A neutral Ge-on-Hg antisite in V6HgGe [Pm-3] (32-atom cell) was studied in vdW-DF2, where its total magnetization of the cell equals 0.330 Bohr magnetons and its maximum spin magnetic moment on a single atom equals 0.017 Bohr magnetons.